DFT results

| formula | symmetry | method | result |
|---|---|---|---|
| KBeCrS3 | Cmcm | r²SCAN | avg. Bader charge (K) 0.84 e; avg. Bader charge (Be) 1.68 e; avg. Bader charge (Cr) 1.43 e; avg. Bader charge (S) -1.31 e |
| Fe<sub>2</sub>VSn | Fm-3m, #225 | r²SCAN | avg. Bader charge (Fe) -0.34 e; avg. Bader charge (V) 0.84 e; avg. Bader charge (Sn) -0.17 e |
| Zr<sub>3</sub>Pd<sub>2</sub> | P4/mbm, #127 | r²SCAN | avg. Bader charge (Zr) 1.19 e; avg. Bader charge (Pd) -1.79 e |
| Cu<sub>6</sub>FeGeS<sub>8</sub> | F-43m, #216 | r²SCAN | avg. Bader charge (Cu) 0.62 e; avg. Bader charge (Fe) 1.15 e; avg. Bader charge (Ge) 1.36 e; avg. Bader charge (S) -0.78 e |
| Mg4AuZn3 | R-3m | r²SCAN | avg. Bader charge (Mg) 1.57 e; avg. Bader charge (Au) -2.39 e; avg. Bader charge (Zn) -1.29 e |
| BaCu<sub>4</sub>Te<sub>3</sub> | Cmcm, #63 | r²SCAN | avg. Bader charge (Ba) 1.38 e; avg. Bader charge (Cu) 0.18 e; avg. Bader charge (Te) -0.70 e |
| TiCoNiGe | F-43m, #216 | r²SCAN | avg. Bader charge (Ti) 1.36 e; avg. Bader charge (Co) -0.45 e; avg. Bader charge (Ni) -0.53 e; avg. Bader charge (Ge) -0.37 e |
| CePtAl<sub>2</sub> | Cmcm, #63 | r²SCAN | avg. Bader charge (Ce) 1.41 e; avg. Bader charge (Pt) -3.86 e; avg. Bader charge (Al) 1.23 e |
| K3Na3CdBr8 | R-3m | r²SCAN+rVV10 | avg. Bader charge (K) 0.83 e; avg. Bader charge (Na) 0.88 e; avg. Bader charge (Cd) 1.09 e; avg. Bader charge (Br) -0.78 e |
| NbGe<sub>2</sub> | Fddd, #70 | r²SCAN | avg. Bader charge (Nb) 0.97 e; avg. Bader charge (Ge) -0.48 e |
| MgPd<sub>6</sub>Cu | P4/mmm, #123 | r²SCAN | avg. Bader charge (Mg) 1.62 e; avg. Bader charge (Pd) -0.32 e; avg. Bader charge (Cu) 0.32 e |
| PdSO<sub>4</sub> | Cc, #9 | r²SCAN+rVV10 | avg. Bader charge (Pd) 1.09 e; avg. Bader charge (S) 4.05 e; avg. Bader charge (O) -1.29 e |